Calculated properties

AlSiO₃ (#162) by DFT (PBEsol) → V/N 10.8 Å³ per atom
WAs₂ (#194) by AM05 → V/N 18.7 Å³ per atom